Simulation summary

Task: estimate the DFT-PBEsol result for orthorhombic TaNb5AsP5 (Imm2).
Answer: E_form -1.03 eV atom⁻¹

Task: estimate the optB88-vdW result for monoclinic SnTiSe2Te2 (P2/m).
Answer: E_form -0.53 eV atom⁻¹

Q: What does DFT-PBEsol give for Rh2CuAl3 (P-3m1)?
A: The E_form is -0.77 eV atom⁻¹.

Q: What does PET-MAD-S 1.6 (machine-learned potential) give for orthorhombic W2VSi2Ge (Cmmm)?
A: The E_form is 0.16 eV atom⁻¹.

Task: estimate the DFT-HSE06 result for cubic Ca4Te3O (Pm-3m) (remark: doubtful: it includes the strain energy of another functional's geometry).
Answer: E_form -1.70 eV atom⁻¹

Q: What does DFT-HSE06 give for Pb5SSeTe3 (R3m)?
A: The E_form is -0.34 eV atom⁻¹.

Q: What does AM05 give for monoclinic In3GaAsN2Sb (Cm) (remark: doubtful: it includes the strain energy of another functional's geometry)?
A: The E_form is 0.01 eV atom⁻¹.

Task: estimate the DFT (LDA) result for monoclinic ZnCdSb4 (Pc).
Answer: E_form 0.03 eV atom⁻¹

Q: What does DFT-HSE06 give for tetragonal Sr2Cu2InSi (P4mm)?
A: The E_form is -0.28 eV atom⁻¹.

Q: What does DFT (LDA) give for tetragonal SrCu2O2 (I4_1/amd)?
A: The E_form is -1.58 eV atom⁻¹.

Q: What does mBEEF give for tetragonal Zr2RuIn (P4/mmm)?
A: The E_form is -0.52 eV atom⁻¹.

Q: What does PET-MAD-S 1.6 (machine-learned potential) give for rhombohedral Ge7Si3C4 (R3m)?
A: The E_form is 0.50 eV atom⁻¹.

Q: What does DFT-HSE06 give for Mg2PbHgTe4 (P3m1)?
A: The E_form is -0.64 eV atom⁻¹.

Task: estimate the DFT (LDA) result for tetragonal Hf2Sn2SeS (P4mm).
Answer: E_form -0.84 eV atom⁻¹

Task: estimate the revTPSS result for monoclinic Zr4CN2O (P2/m) (remark: doubtful: it includes the strain energy of another functional's geometry).
Answer: E_form -1.89 eV atom⁻¹

Q: What does mBEEF give for tetragonal Cd4SSe2Te (P-4m2)?
A: The E_form is -0.65 eV atom⁻¹.

Q: What does DFT-PBEsol give for trigonal CsKSbF6 (P3m1)?
A: The E_form is -2.53 eV atom⁻¹.

Task: estimate the GAM result for Sr3Zn2P4 (C2/m).
Answer: E_form -0.47 eV atom⁻¹

Q: What does DFT-r2SCAN give for trigonal Mg3HgZn4S8 (P3m1)?
A: The E_form is -1.13 eV atom⁻¹.

Q: What does DFT-PBEsol give for cubic Cs2CdSnBr6 (Fm-3m)?
A: The E_form is -1.38 eV atom⁻¹.

Q: What does DFT-PBEsol give for hexagonal NbRu3 (P6_3/mmc)?
A: The E_form is -0.12 eV atom⁻¹.

Q: What does PET-OMAD-S (machine-learned potential) give for rhombohedral In5N2As2Sb (R3m)?
A: The E_form is 0.15 eV atom⁻¹.

Q: What does OFR2 give for cubic Sc3Sb (Pm-3n)?
A: The E_form is -0.49 eV atom⁻¹.

Task: estimate the DFT-PBEsol result for CdZn2HgSeTe3 (Cm).
Answer: E_form -0.36 eV atom⁻¹